crystal & space group & theory & remark & result \\
\hline
hexagonal TiNb$_4$Te$_2$Se$_6$ & P6$_3$/mmc, no. 194 & r2SCAN & the magnetic order is undecided & largest atomic moment 0.79 μB; magnetisation 0.00 T; size of the spin polarisation at Fermi level 0.00 % \\
monoclinic HfRuTaO$_7$ & P2$_1$/c, no. 14 & r²SCAN+rVV10 & - & largest atomic moment 1.09 μB; magnetisation 0.00 T; lead of parallel spins over the best other order -199 meV per magnetic atom \\